Within rVV10, SnCuO2 (P4mm) is found to have a volume of 16 Å³ per atom. Within PBEsol, SnSe2O6 (P21/c) is found to have a volume of 15 Å³ per atom. Mo substituting for Ta (Mo_Ta) in Li2TaNbO6 (R3) (sublattice concentration 1/4) was studied in r2SCAN (remark: doubtful), where its net spin moment of the cell equals 1 μB and its largest spin moment on one atom equals 0.443 μB. A freestanding sheet of PdTaNbSe6 (Cm) (2-layer-thick film) was studied in PBE, where its density of states within about 0.2 eV of the Fermi level equals 0.180 states/eV per atom. TaW2N3 (P-6m2) was studied in LAK, where its density of states within about 0.4 eV of the Fermi level equals 0.451 states/eV per atom. the (0 0 1) lithium aluminum oxide surface (P41212) (film 9.4 angstroms in thickness) was studied in PBEsol, where its mean distance to the nearest neighbour equals 1.767 Å, its distance between the film's outermost nuclei equals 8.039 Å and its shortest distance between two atoms equals 1.671 Å. Within vdW-DF-C09, a (10-10) slab of stumpflite (PtSb) (film 3.7 angstroms in thickness) is found to have a density of states within about 0.2 eV of the Fermi level of 0.946 states/eV per atom. the (1 1 0) YLuN2 surface (P4/mmm) (film 9.5 angstroms in thickness) was studied in WC (remark: doubtful: it includes the strain energy of another functional's geometry), where its surface energy equals 1.1 J/m². A neutral Si monovacancy (V_Si) in HfPtSi (F-43m) (24-atom supercell, elemental reference states) was studied in PBEsol (remark: doubtful: it includes the strain energy of another functional's geometry), where its defect formation energy equals 3.9 eV. Within PBE+D3(BJ), Te substituting for Se (next to 1 Bi and 2 Sb) in BiSbSe2I2 (Pmn21) (1 in 8) is found to have a substitution energy of 0.4 eV. Neutral Te on the In site (Te_In) in InBTeF4 (F-43m) (supercell of 28 atoms) was studied in r2SCAN (remark: doubtful: the average over energy may be far from the value at the Fermi level itself, and can even change the other way), where its density of states within about 0.4 eV of the Fermi level equals 0.152 states/eV per atom. The (001) surface of Ru2GeSi (P21) (4.8 Å film) was studied in PBEsol, where its mean distance to the nearest neighbour equals 2.428 Å, its distance between the film's outermost nuclei equals 3.677 Å and its shortest distance between two atoms equals 2.374 Å.